DFT results

At the DFT-HSE06 level, Cd on Ga's site next to F on N's site in wurtzite GaN [P63mc] (in its lowest form at each charge) (remark: not checked against measurements) shows a relaxation volume in charge state +1 with the Fermi level at the valence band maximum of 12.4 Å^3, a trace of the relaxation volume tensor for q = +1, E_F at the CBM of 18.5 Å^3, a strain derivative of the defect formation energy, dE_f/dε, for biaxial tension in the (001) plane, q = +1, E_F at the VBM of -258 meV/%, a minimum ∂E_form/∂ε over orientations, uniaxial tension along [100] with lateral relaxation, charge state +1, Fermi level at E_v of -99 meV/% and a maximum strain derivative of the defect formation energy over orientations, uniaxial tension along [100], charge state +1, Fermi level at the VBM of -82 meV/%. According to DD-r2SCAN, the zirconium–copper complex (Zr_Hf–Cu_i) in monoclinic HfO2 [P21/c, monoclinic] (lowest-energy configuration for each charge state) (remark: not checked against measurements) has a relaxation volume in charge state +1 with the Fermi level at the valence band maximum of 6.1 Å^3, a trace of the relaxation volume tensor for q = +1, E_F at the CBM of 7.3 Å^3, a strain derivative of the defect formation energy, dE_f/dε, for biaxial tension in the (001) plane, q = +1, E_F at the VBM of -112 meV/% and a slope of defect formation energy vs. tensile strain, uniaxial stress along [100], charge +1, Fermi level at the valence band edge of -11 meV/%. At the DD-r2SCAN level, the gold–nitrogen complex (Au_Si–N_Si) in Si (lowest-energy configuration for each charge state) (remark: the spin is unsure) shows a relaxation volume ΔV_rel of the 0 charge state of -17.8 Å^3, a strain derivative of the formation energy in charge state 0 under tensile biaxial strain in the (001) plane of 139 meV/%, a strain derivative of the defect formation energy for uniaxial stress along [110] (tensile strain positive), charge state 0, minimum over defect orientations of 15 meV/% and a highest slope of formation energy vs. tensile strain among defect orientations, uniaxial stress along [110], charge 0 of 115 meV/%. According to DFT-PBEsol, a lanthanum interstitial defect in InP (in the lowest-lying minimum on its diffusion path) (remark: a rival form or path lies close; the same calculation in r2SCAN missed its lab check) has a relaxation volume in charge state +3 with the Fermi level at the valence band maximum of 47.8 Å^3 and a trace of the relaxation volume tensor for q = +3, E_F at the CBM of 86.4 Å^3. According to DFT-r2SCAN, Zn on In's site next to interstitial H in bixbyite In2O3 [Ia-3] (in its lowest form at each charge) (remark: not checked against measurements) has a relaxation volume ΔV_rel of the 0 charge state of -1.9 Å^3, a (dE_f/dε_∥)_min over orientations, (001) biaxial strain, tension positive, q = 0 of -11 meV/%, a maximum dE_f/dε over defect orientations for biaxial tensile strain in the (001) plane, charge state 0 of 74 meV/%, a strain derivative of the defect formation energy for uniaxial stress along [110] (tensile strain positive), charge state 0, minimum over defect orientations of -15 meV/% and a highest slope of formation energy vs. tensile strain among defect orientations, uniaxial stress along [110], charge 0 of 37 meV/%. According to DD-r2SCAN, C on Si's site next to S on C's site in 4H-SiC [P63mc] (in its lowest form at each charge) (remark: not checked against measurements) has a relaxation volume ΔV_rel of the 0 charge state of 1.7 Å^3, a strain derivative of the formation energy in charge state 0 under tensile biaxial strain in the (001) plane of -108 meV/%, a strain derivative of the defect formation energy for uniaxial stress along [100] (tensile strain positive), charge state 0, minimum over defect orientations of -92 meV/% and a highest slope of formation energy vs. tensile strain among defect orientations, uniaxial stress along [100], charge 0 of 55 meV/%. At the DFT-r2SCAN level, C on B's site next to Mg on B's site in BN [F-43m] (in its lowest form at each charge) (remark: not checked against measurements) shows a relaxation volume in charge state -2 with the Fermi level at the valence band maximum of 14.2 Å^3, a trace of the relaxation volume tensor for q = -2, E_F at the CBM of 13.1 Å^3, a (dE_f/dε_∥)_min over orientations, (001) biaxial strain, tension positive, q = -2, E_F = E_VBM of -592 meV/%, a maximum dE_f/dε over defect orientations for biaxial tensile strain in the (001) plane, q = -2, E_F at the VBM of -501 meV/%, a minimum ∂E_form/∂ε over orientations, uniaxial tension along [110] with lateral relaxation, charge state -2, Fermi level at E_v of -367 meV/% and a maximum strain derivative of the defect formation energy over orientations, uniaxial tension along [110], charge state -2, Fermi level at the VBM of -155 meV/%. At the DFT-r2SCAN level, the gallium–titanium complex (Ga_Hf–Ti_Hf) in ZrHfO4 [Pc, monoclinic] (ordered alloy, ground-state structure in each charge state) (remark: the pair may not be bound; not checked against measurements) shows a relaxation volume in charge state -2 with the Fermi level at the valence band maximum of 0.4 Å^3 and a trace of the relaxation volume tensor for q = -2, E_F at the CBM of -3.8 Å^3. At the DFT-r2SCAN level, oxygen interstitial migration in NbC [Fm-3m, cubic] (kick-out configuration with O in place of C at the energy minimum, taken at the highest saddle for 3D migration, with 4 C and 3 Nb around O) (remark: rough, from a coarse k-mesh) shows a V_rel of 10.1 Å^3. According to DFT-HSE06, the aluminum–zirconium complex (Al_La–Zr_La) in A-type La2O3 (lowest-energy configuration for each charge state) (remark: not checked against measurements) has a relaxation volume in charge state -1 with the Fermi level at the valence band maximum of -5.2 Å^3, a trace of the relaxation volume tensor for q = -1, E_F at the CBM of -6.0 Å^3, a strain derivative of the defect formation energy, dE_f/dε, for biaxial tension in the (001) plane, q = -1, E_F at the VBM of 189 meV/%, a minimum ∂E_form/∂ε over orientations, uniaxial tension along [100] with lateral relaxation, charge state -1, Fermi level at E_v of -34 meV/% and a maximum strain derivative of the defect formation energy over orientations, uniaxial tension along [100], charge state -1, Fermi level at the VBM of 65 meV/%. At the DFT-PBEsol level, the fluorine–vacancy complex (F_O–V_O) in rhombohedral AlLaO3 [R-3c, rhombohedral] (in the lowest-lying minimum on its diffusion path) (remark: rough, as the host's stress is far from linear; a rival form or path lies close; the pair may not be bound; not checked against measurements) shows a relaxation volume in charge state +1 with the Fermi level at the valence band maximum of -0.4 Å^3 and a trace of the relaxation volume tensor for q = +1, E_F at the CBM of -1.6 Å^3. According to DFT-r2SCAN, the hafnium–zinc complex (Hf_Al–Zn_Al) in sapphire (Al2O3) (lowest-energy configuration for each charge state) (remark: not checked against measurements) has a relaxation volume ΔV_rel of the 0 charge state of 15.4 Å^3, a strain derivative of the formation energy in charge state 0 under tensile biaxial strain in the (001) plane of -437 meV/% and a dE_f/dε (uniaxial stress ∥ [100], tensile ε > 0, q = 0) of -154 meV/%. At the DD-r2SCAN level, the arsenic–boron complex (As_Ga–B_Ga) in GaAs (lowest-energy configuration for each charge state) shows a relaxation volume in charge state +1 with the Fermi level at the valence band maximum of -13.2 Å^3, a trace of the relaxation volume tensor for q = +1, E_F at the CBM of 5.1 Å^3, a (dE_f/dε_∥)_min over orientations, (001) biaxial strain, tension positive, q = +1, E_F = E_VBM of 48 meV/%, a maximum dE_f/dε over defect orientations for biaxial tensile strain in the (001) plane, q = +1, E_F at the VBM of 82 meV/%, a minimum ∂E_form/∂ε over orientations, uniaxial tension along [110] with lateral relaxation, charge state +1, Fermi level at E_v of -10 meV/% and a maximum strain derivative of the defect formation energy over orientations, uniaxial tension along [110], charge state +1, Fermi level at the VBM of 57 meV/%. According to DFT-r2SCAN, substitutional vanadium adjacent to a vacancy in W (in the lowest-lying minimum on its diffusion path) (remark: a rival form or path lies close; the same calculation in PBEsol missed its lab check) has a V_rel of -8.0 Å^3. At the DFT-HSE06 level, the lithium–tin complex (Li_Ga–Sn_Ga) in beta-Ga2O3 (lowest-energy configuration for each charge state) (remark: not checked against measurements) shows a relaxation volume in charge state -1 with the Fermi level at the valence band maximum of 8.5 Å^3, a trace of the relaxation volume tensor for q = -1, E_F at the CBM of 1.1 Å^3, a strain derivative of the defect formation energy, dE_f/dε, for biaxial tension in the (001) plane, q = -1, E_F at the VBM of -125 meV/% and a slope of defect formation energy vs. tensile strain, uniaxial stress along [100], charge -1, Fermi level at the valence band edge of -30 meV/%. According to DFT-r2SCAN, boron interstitial migration in Ta2N [P-31m, trigonal] (B on a N site with the N atom pushed out at rest, highest saddle for 3D diffusion, B coordinated by 5 Ta, host N displaced from lattice sites) (remark: rough, from a coarse k-mesh) has a V_rel of 8.8 Å^3. According to DFT-r2SCAN, Ca on Al's site next to Zr on Al's site in wurtzite AlN [P63mc] (in its lowest form at each charge) (remark: not checked against measurements) has a relaxation volume in charge state +1 with the Fermi level at the valence band maximum of 20.1 Å^3, a trace of the relaxation volume tensor for q = +1, E_F at the CBM of 26.9 Å^3, a strain derivative of the defect formation energy, dE_f/dε, for biaxial tension in the (001) plane, q = +1, E_F at the VBM of -417 meV/%, a minimum ∂E_form/∂ε over orientations, uniaxial tension along [100] with lateral relaxation, charge state +1, Fermi level at E_v of -174 meV/% and a maximum strain derivative of the defect formation energy over orientations, uniaxial tension along [100], charge state +1, Fermi level at the VBM of -136 meV/%. According to DD-r2SCAN, S on O's site next to Sn on Si's site in α-quartz SiO2 [P3221] (in its lowest form at each charge) (remark: not checked against measurements) has a relaxation volume in charge state +1 with the Fermi level at the valence band maximum of 23.5 Å^3 and a trace of the relaxation volume tensor for q = +1, E_F at the CBM of 44.1 Å^3. According to DFT-HSE06, Ti on Zn's site in zinc-blende ZnSe [F-43m] (in its lowest form at each charge) (remark: not checked against measurements) has a relaxation volume ΔV_rel of the 0 charge state of 8.7 Å^3, a strain derivative of the formation energy in charge state 0 under tensile biaxial strain in the (001) plane of -29 meV/% and a dE_f/dε (uniaxial stress ∥ [110], tensile ε > 0, q = 0) of -14 meV/%. According to DD-r2SCAN, the aluminum–boron complex (Al_Si–B_Si) in sinoite (Si2N2O) (lowest-energy configuration for each charge state) (remark: not checked against measurements) has a relaxation volume in charge state -1 with the Fermi level at the valence band maximum of -0.2 Å^3 and a trace of the relaxation volume tensor for q = -1, E_F at the CBM of -10.4 Å^3. At the DFT-r2SCAN level, a gallium-on-antimony antisite in GaSb (lowest-energy configuration for each charge state) (remark: not checked against measurements) shows a relaxation volume in charge state -1 with the Fermi level at the valence band maximum of -10.1 Å^3, a trace of the relaxation volume tensor for q = -1, E_F at the CBM of -32.7 Å^3, a strain derivative of the defect formation energy, dE_f/dε, for biaxial tension in the (001) plane, q = -1, E_F at the VBM of 39 meV/%, a minimum ∂E_form/∂ε over orientations, uniaxial tension along [110] with lateral relaxation, charge state -1, Fermi level at E_v of -2 meV/% and a maximum strain derivative of the defect formation energy over orientations, uniaxial tension along [110], charge state -1, Fermi level at the VBM of 40 meV/%. At the DFT-HSE06 level, rhenium incorporated on the magnesium sublattice in MgO (lowest-energy configuration for each charge state) (remark: not checked against measurements) shows a relaxation volume ΔV_rel of the 0 charge state of 3.3 Å^3. At the DD-r2SCAN level, the hafnium–silicon complex (Hf_Si–Si_N) in beta-Si3N4 [P63/m, hexagonal] (lowest-energy configuration for each charge state) (remark: the pair may not be bound; not checked against measurements) shows a relaxation volume in charge state -1 with the Fermi level at the valence band maximum of 14.3 Å^3, a trace of the relaxation volume tensor for q = -1, E_F at the CBM of 12.1 Å^3, a strain derivative of the defect formation energy, dE_f/dε, for biaxial tension in the (001) plane, q = -1, E_F at the VBM of -379 meV/%, a minimum ∂E_form/∂ε over orientations, uniaxial tension along [100] with lateral relaxation, charge state -1, Fermi level at E_v of -200 meV/% and a maximum strain derivative of the defect formation energy over orientations, uniaxial tension along [100], charge state -1, Fermi level at the VBM of 28 meV/%. According to DFT-r2SCAN, F migration by the interstitial mechanism in ZrSi2 [Cmcm] (at the highest saddle for diffusion in three dimensions, F next to 2 Si and 2 Zr) (remark: rough, from a coarse k-mesh) has a V_rel of 14.7 Å^3.